Calculated properties

We ran a mean-field microkinetic model on rev-vdW-DF2 (worse than guessing on published processes) on thermal ALD of Rh on Rh(111) from [RhCl(PF3)2]2, then chd (doses: 10 Pa for 2 s then 100 Pa for 10 s, with 5 s purges, chd: 1,3-cyclohexadiene) (remark: this model missed its lab check; rests on which adsorbates are assumed to crowd each other; by-products leave only because the model's crowding weakens their binding) and found that its bottom of the ALD process temperature window, scan of 50–400 °C is 75 °C and its ALD process window, max. temperature (50–400 °C scanned) is 125 °C.